We ran DFT (r2SCAN) on tetragonal BaO2 (I4/mmm) and found that its high-frequency dielectric constant ε_∞ (r2SCAN) is 3.36.